Crystal; Space group; Functional; Remark; Result
RbY₂CuS₄; #63; r2SCAN+SOC; -; "spin splitting of the valence band 0.00 meV; α (VB spin splitting) 0.00 eV Å; conduction-band spin splitting Δ_c 0.00 meV; spin-splitting parameter α of the conduction band 0.00 eV Å"
Sr3Pt3Sn; Cmcm; r2SCAN; -; "Drude plasma frequency 3.19 eV; rms electron group velocity at E_F 4.09 ×10⁵ m/s; λ × ρ_0 22.4 ×10⁻¹⁶ Ω m²; minimum unscreened plasma frequency 1.90 eV; largest principal value of ω_p 4.03 eV; figure of merit ρλ along the optimal transport axis 15.8 ×10⁻¹⁶ Ω m²"
SrCrO₃; #11; r2SCAN+U; -; "Cr 3d orbital occupancy per atom 4.0; centroid of the occupied Cr 3d PDOS (E_VBM = 0) -3.68 eV; O 2p orbital occupancy per atom 5.0; centroid of the occupied O 2p PDOS (E_VBM = 0) -3.30 eV"
Tl3InF4; Pmn21; r2SCAN+rVV10; -; "average Bader volume per Tl atom 27.2 Å³; average Bader volume per In atom 24.6 Å³; average Bader volume per F atom 13.7 Å³"
Sc₂Ru₃Ga; #166; r2SCAN; -; "Ga 4p orbital occupancy per atom 2.4; barycentre of the filled part of the Ga 4p band referenced to the Fermi energy -3.40 eV"
LaAg₈Sn₃; #156; r2SCAN; -; "absorption cross section per unit volume of a small sphere in water from 400 to 700 nm 14 μm²/μm³; absorption cross section per unit volume of a small sphere in water from 700 to 1350 nm 2.9 μm²/μm³"
Fr₄NpF₁₀; #87; r2SCAN+U; -; on-site magnetic moment m_Np 1.01 Bohr magnetons
Cs₂FeMoS₄; #70; r2SCAN+rVV10 shifted to the HSE06 gap; -; "static index of refraction (electronic only) 2.35; electronic dielectric constant 5.53; refractive index at 589 nm 2.15; optical birefringence (λ → ∞) 0.484; optical anisotropy Δn (589 nm) 0.077; energy at which direct absorption first reaches 1 per micrometre 1.11 eV"
Pd₄Ga₃Ge; #146; r2SCAN; metallic, and in good metals electrons carry most of the heat; "bulk/shear modulus ratio 2.41; compressional wave velocity 4.72 km s⁻¹; transverse speed of sound 2.44 km s⁻¹; average sound velocity 2.73 km s⁻¹; Debye temp. 330 K; minimum lattice thermal conductivity κ_min 0.88 W m-1 K-1"
SrAg₄In; #216; r2SCAN; -; "average QTAIM charge of Sr 1.35 e; average QTAIM charge of Ag -0.31 e; average QTAIM charge of In -0.10 e"
La₄PdSn₈; #25; r2SCAN; -; density of states at the Fermi energy including spin-orbit interaction 0.38 per eV per atom
Y₃SbS₂; #164; r2SCAN; -; E_f -1.93 eV/atom